Computed values

Compound & Case & Functional & Remark & Minimum interatomic distance between Hf of the adsorbed molecule and N of the inhibitor layer [angstrom] & Height of the precursor's Hf relative to the undisturbed layer's topmost non-H atom [angstrom] & net QTAIM (Bader) charge of the adsorbed species [e] \\
\hline
bare copper(111) & (cyclopentadienyl)tris(dimethylamido)hafnium adsorbed on a full inhibitor layer of 1,2,4-triazole (bound by triazole → C2H2N3* + ½ H2; 5.4 per nm²), less one molecule per cell,, 1.48 nm² supercell & r²SCAN+rVV10 & the inhibitors move aside, over an unknown barrier & 2.39 & 2.5 & 0.64 \\